Simulation summary

Formula & Space group & Theory & NLO coefficient d_powder [pm/V] & Largest second-harmonic generation d coefficient for all-parallel polarisations [pm/V] & Miller's delta [pm/V] \\
\hline
disodium metasilicate & Cmc2_1 & r2SCAN & 0.08 & 0.16 & 0.032 \\